DFT results

orthorhombic CdSiN2 (Pna21) was studied in DFT-HSE06, where its volume equals 11.8 Å³ per atom.
Within r2SCAN+U, monoclinic AgCuRhTiO4 (Cm) is found to have a volume of 12.5 Å³ per atom.
Within r2SCAN+rVV10, monoclinic Ag2TaSbO6 (C2/m) is found to have a volume of 11.8 Å³ per atom.
orthorhombic MgHf2O5 (Cmcm) was studied in DFT-r2SCAN, where its volume equals 13.2 Å³ per atom.
Within DFT-r2SCAN, ZrTi3Mn6Si2 (P3m1) is found to have a volume of 14.1 Å³ per atom.
ZrSi2S6 (P21/c) was studied in r2SCAN+rVV10, where its volume equals 23.0 Å³ per atom.
monoclinic CuMg3SbF5 (P21) was studied in r2SCAN+rVV10, where its volume equals 13.3 Å³ per atom.
monoclinic Tm2Cr2O7 (P21) was studied in r2SCAN+U, where its volume equals 12.7 Å³ per atom.
Within DFT-r2SCAN, trigonal Hf3PtC2 (P-3m1) is found to have a volume of 14.7 Å³ per atom.
Within r2SCAN+rVV10, rhombohedral Rb7InGe8Te12 (R3) is found to have a volume of 35.9 Å³ per atom.
Within r2SCAN+rVV10, monoclinic SnNbF6 (P21/c) is found to have a volume of 14.4 Å³ per atom.
BiPtAlSe4 (Pnma) was studied in r2SCAN+rVV10, where its volume equals 25.7 Å³ per atom.
Within r2SCAN+rVV10, trigonal Si2O3I2 (P321) is found to have a volume of 27.1 Å³ per atom.
Within HSE06+D3, orthorhombic SbAsS3 (Pnma) is found to have a volume of 21.6 Å³ per atom.
hexagonal V3CN2 (P63/mmc) was studied in DFT-r2SCAN, where its volume equals 8.8 Å³ per atom.
Within r2SCAN+rVV10, In2MoO6 (Pbcn) is found to have a volume of 12.0 Å³ per atom.
monoclinic Mo5S12 (C2) (spin-unpolarized) was studied in rev-vdW-DF2, where its volume equals 30.3 Å³ per atom.
Within DFT-r2SCAN, Li3NbO3 (P21/c) is found to have a volume of 9.9 Å³ per atom.
Within r2SCAN+rVV10, trigonal RhSbTeO6 (P-31c) is found to have a volume of 12.0 Å³ per atom.
Within r2SCAN+rVV10, cubic NaIn4GeSb3 (P-43m) is found to have a volume of 30.8 Å³ per atom.
monoclinic Ni2GaAlS5 (Cm) was studied in r2SCAN+rVV10, where its volume equals 16.7 Å³ per atom.
Within DFT-r2SCAN, orthorhombic SrGa2Si2 (Pnma) (spin-unpolarized) is found to have a volume of 21.8 Å³ per atom.
NbIn5Al (Cmcm) was studied in DFT-r2SCAN, where its volume equals 22.9 Å³ per atom.
Within DFT-r2SCAN, CrNb8VO7 (P4/mmm) is found to have a volume of 12.6 Å³ per atom.